transition-state theory on r²SCAN+rVV10 gives the etch step (*Si)2(*SiF)SnF + HF(g) → (*Si)2SnF2 + *SiHF (HF breaking the Sn-Si dimer bond; Sn in place of the reacting Si atom) on Si(100)-(2×1), with one F on each dimer atom (1.18 nm² cell) (remark: this method missed its lab check on barriers) a log10 of the rate of crossing the barrier in s⁻¹ (from the gas at 1 Torr, per free site, 25 °C) of -9.4, a log10 of the rate of crossing the barrier in s⁻¹ (from the gas at 1 Torr, per free site, 250 °C) of -4.2, a log10 of the rate of crossing the barrier in s⁻¹ (from the gas at 1 Torr, per free site, 600 °C) of -1.3, a log10 of the rate constant of crossing the barrier in s⁻¹ (from the adsorbed state, 25 °C) of -5.3, a log10 of the rate constant of crossing the barrier in s⁻¹ (from the adsorbed state, 250 °C) of 2.3 and a log10 of the rate constant of crossing the barrier in s⁻¹ (from the adsorbed state, 600 °C) of 6.3. a mean-field microkinetic model on RPBE//rev-vdW-DF2 (worse than guessing on published processes) gives the Mo(CH2CHCH2)4/HCOOH thermal ALD process for Mo on Mo(110) (doses: 10 Pa for 2 s then 100 Pa for 10 s, with 5 s purges) (remark: this model missed its lab check; the precursor already loosens a ligand as it lands; the model has no sink for the precursor's carbon, so any that stays limits growth; saturation is unsure, as dense layers rebuild the surface; no growth of Mo, with solid C favoured; that may be false, as this functional puts deposition too far uphill) a net Mo growth per cycle (300 °C) of 0.015 atoms/nm². DLPNO-CCSD(T)/CBS//B3LYP-D4 plus ωB97M-V/SMD solvation gives the aqueous oxidation of the Si-Si bond of SiH2(SiH3)-SiH3 (a cluster model of silicon) by HO2⁻ (3 further explicit waters, etchant at 1 mol/L, an alternative to the lowest path found, multistep oxidation) (remark: this method missed its lab check) a Gibbs energy barrier at 25 °C (largest rise from the reactants or any minimum reached first) of 51.5 kJ/mol. rev-vdW-DF2//r²SCAN+rVV10 predicts that HfCl4 adsorbed on a full inhibitor layer of bis(dimethylamino)dimethylsilane (bound by SiMe2(NMe2)2 + 2 H* → SiC4H13N* + C2H7N; 2.0 per nm²) on amorphous WO3 with 4.1 OH per nm² (a model of tungsten's native oxide) (1.46 nm² cell) (remark: not checked against measurements; one patch of a glass that a learned potential made; other bonds change too) has a molecular adsorption energy (negative if bound) of -1.09 eV. ωB97M-V//ωB97X-D3(BJ) gives the splitting of a free AlH(OH)2 molecule into neutral Al(OH)2 and H fragments (remark: not checked against measurements) a bond dissociation energy at 0 K of 3.72 eV. HSE06 on r²SCAN geometries gives a Ga atom (neighbours O at 1.81, 1.82, 1.83 and 1.92 Å; nearest metal Ga at 2.87 Å; 3.07 Å from the defect) at an O vacancy (charge +1; the missing O was bonded to 2 Ga and 1 Zn; nearest metals Ga at 1.9 Å, Ga at 1.9 Å, Zn at 2.6 Å, Ga at 3.1 Å and Ga at 3.3 Å) in a-GaZnO (Ga:Zn = 5:1) (remark: a learned potential made the glass; this form is never the stable one in HSE06) a net s spin on the atom (in its PAW sphere) of -0.002 electrons, a net p spin on the atom (in its PAW sphere) of -0.003 electrons and a net d spin on the atom (in its PAW sphere) of 0.000 electrons. ωB97M-V//r²SCAN+rVV10 predicts that an inhibitor layer of p-toluidine (bound by toluidine + OH* → C7H8N* + H2O) on a-SiO2 (4.1 OH/nm²) (in-plane cell area 1.45 nm²) (remark: r2SCAN+rVV10 missed its lab check on layers' densities and losses; one patch of a glass that a learned potential made; the full layer is unfavourable at 200 °C and 100 Pa; the slab has a lower form; this layer may not form) has a saturation coverage (until sites run out or further molecules gain over 0.5 eV less than the first) of 3.4 molecules per nm². rev-vdW-DF2 gives SiN adsorbed on Si-terminated NiSi2(111) a net Bader charge on the adsorbate of -0.95 e, a work function change on adsorption (one adsorbate per 1.15 nm²) of 0.02 eV and a highest harmonic wavenumber of the adsorbate of 996 cm-1. r²SCAN gives an O atom (bonded to 1 In, 2 Ga and 1 Zn; 2.18 Å from the defect) at an O vacancy (charge +2; the missing O was bonded to 1 In, 1 Ga and 2 Zn; nearest metals Zn at 1.8 Å, Zn at 1.8 Å, Ga at 2.7 Å, In at 3.0 Å and Zn at 3.0 Å) in amorphous InGaZnO4 (cooled at 3 K/ps) (remark: not checked against measurements; a learned potential made the glass; includes a lasting rearrangement of the glass; without the cell's charged background, about 0.2 eV higher per unit of positive charge; with the core hole its sign may differ) an initial-state O 1s binding-energy shift (relative to its element's mean in the defect-free film) of 1.08 eV and an initial-state O 1s binding-energy shift (relative to the same atom without the defect) of 0.96 eV. r²SCAN+rVV10 gives GaBr3 adsorbed on hydroxylated α-Al2O3(0001), with 15.3 bridging OH per nm² (coverage 0.73 per nm², intact) (remark: not checked against measurements; counts from the monomer, though the vapour can be largely dimers) an adsorption energy (negative if bound) of -1.99 eV. r²SCAN+rVV10 gives Gd-doped wurtzite GaN with Gd on 8.33% of cation sites ((0001)-oriented film at -1% biaxial strain, single Ga44Gd4N48 special quasirandom structure) an effective coordination number of Ga of 4.0, a mean bond length of Ga of 1.944 Å, an effective coordination number of Gd of 4.0, a mean bond length of Gd of 2.217 Å, an effective coordination number of N of 3.8 and a mean bond length of N of 1.952 Å. ωB97M-V/C-PCM//B3LYP-D4 gives the aqueous cleavage of the Si-O bond of SiF3-OSO2OH (a cluster model of SiO2 in sulfuric acid) by HF with H3O⁺ (explicit solvation by 3 extra waters, 1 molar etchant in preassociated form, associative channel) (remark: this method missed its lab check) a Gibbs energy barrier at 25 °C (largest rise from the reactants or any minimum reached first) of 49.6 kJ/mol and a log10 of the Eyring rate per bond in s⁻¹ (25 °C, 1 mol/L of preassociated etchant) of 4.1. In the lab, Cu (Fm-3m) shows a mean surface energy of 1.72 J/m² (polycrystal). RPBE on rescaled PBEsol geometries gives a (557)-oriented cubic Cu surface [No. 225] (miscut from (111), without reconstruction) (remark: not checked against measurements) a surface energy of 1.19 J/m². transition-state theory on r²SCAN+rVV10 predicts that the reaction [C2H3O2]* + Mo(PhEt)2 → [C2H3O2]Mo(PhEt)* + PhEt (Mo(PhEt)2 = bis(ethylbenzene)molybdenum) at a full inhibitor layer of acetic acid (bound by AcOH → C2H3O2* + ½ H2; 7.4 per nm²) on clean (110) facet of W (10 Pa gas pressure, 1.48 nm² cell) (remark: not checked against measurements; from a constrained structure, not a true saddle; with estimated vibrations) has a log10 of the net rate per site in s⁻¹, ignoring competing reactions (150 °C) of -16.2, a log10 of the net rate per site in s⁻¹, ignoring competing reactions (250 °C) of -13.7 and a log10 of the net rate per site in s⁻¹, ignoring competing reactions (350 °C) of -11.9. r²SCAN+rVV10 gives Hf(NEtMe)4 adsorbed on Si0.5Ge0.5(100)-(2×1), with one Cl on each dimer atom (molecularly adsorbed at 0.41 per nm²) (remark: the gap nearly closes, so it's sensitive to the cell and method; one random arrangement of the alloy) a net Bader charge on the adsorbate of 0.05 e and a vacuum level shift on adsorption of -0.08 eV. ωB97M-V/SMD//B3LYP-D4 gives the reaction of the silicon oxynitride model cluster Si(NH2)(OH)2-OSiH3 with aqueous OH⁻ to break the Si–O bond (3 additional explicit water molecules, 1 M etchant, associative mechanism) (remark: this method missed its lab check) a Gibbs energy barrier at 25 °C (largest rise from the reactants or any minimum reached first) of 43.7 kJ/mol, a log10 of the Eyring rate per bond in s⁻¹ (25 °C, 1 mol/L of etchant) of 5.1 and a log10 of the second-order Eyring rate constant per bond in L mol⁻¹ s⁻¹ (25 °C, dilute limit) of 6.1. r²SCAN+rVV10//rev-vdW-DF2 gives cymene adsorbed on Ru(10-11) (cymene: p-cymene) (remark: the same calculation in rev-vdW-DF2 missed its lab check on binding energies) a harmonic free energy of adsorption at 10 Pa (200 °C) of -2.03 eV, a harmonic free energy of adsorption at 10 Pa (300 °C) of -1.71 eV and a harmonic free energy of adsorption at 10 Pa (400 °C) of -1.40 eV. HISS gives V_O–N complex near the a-SiO2/a-InGaZnO4 interface (1.3 angstroms inside the InGaZnO4 (amorphous) from interface 1) (remark: one site in one model; a metastable level in HSE06; the same calculation in HSE06 missed its lab check) a transition level above valence band of amorphous InGaZnO4 (+1/0) of 1.46 eV. r²SCAN + Boltzmann transport with electron-phonon scattering gives Heusler Au2ZrIn [Fm-3m] (remark: this method missed its lab check) a phonon-limited resistivity at 295 K of 24.4 μΩ cm and an electron mean free path at 295 K, as ρλ over the phonon-limited resistivity of 5.96 nm. PBEsol predicts that the (31-40) 180° domain wall in wurtzite MgSe (stepped IDB* (a kink each 3½ cells), propagating through movement of those kinks, under +3% c-plane biaxial strain) (remark: not checked against measurements) has a wall energy of 59.4 mJ/m², a barrier for the whole wall to move one step of 27.4 mJ/m² and a change in polarization across the wall of 87.7 μC/cm². PBE0-D3(BJ)//ωB97X-D3(BJ) predicts that gaseous MoH2Cl (name: chlorodihydridomolybdenum) (remark: not checked against measurements) has a vertical ionization energy of 8.97 eV, an adiabatic ionization energy (the cation is rearranged) of 8.05 eV, a vertical electron affinity of 1.19 eV, an adiabatic electron affinity of 1.93 eV and an anion vertical detachment energy of 2.64 eV. RPBE//r²SCAN+rVV10 gives the reaction HCl(g) → HCl(surface, split or whole) on HCl-dosed m-ZrO2(-111), initially clean, at an uptake of 10.5 HCl nm⁻² (1.33 nm² slab cell) (remark: not checked against measurements; a rebuilt layer, which a real surface needn't reach) a mean reaction energy (from zero up to this coverage) of -0.38 eV and a mean reaction energy (from 6.8 per nm² up to this coverage) of 0.13 eV. r²SCAN+rVV10//rev-vdW-DF2 predicts that the reaction Ir(acac)3* → Ir(CH3C(O)CC(CH3)O)(acac)2* + H* on Ir(111) precovered with 1.2 acac per nm² (1.61 nm² cell, acac: acetylacetonate) (remark: the same calculation in rev-vdW-DF2 missed its lab check on clean surfaces' barriers; any barrier to entering the layer is left out) has an energy of the transition state relative to the gas-phase reactant of -2.24 eV. LAK on r²SCAN geometries gives an O atom (bonded to 3 In and 1 Ga; 2.72 Å from the defect) at interstitial H (charge -1; as H on metal; nearest metals Ga at 1.8 Å, In at 2.0 Å, Zn at 2.4 Å, In at 2.5 Å and Ga at 2.8 Å) in a-InGaZnO (In:Ga:Zn = 3:2:1) (remark: such values missed their lab check; a learned potential made the glass; usually not the lowest form at this charge; includes a lasting rearrangement of the glass; the sign means little, as η is near 1) a quadrupole coupling C_Q of ¹⁷O of 2.32 MHz.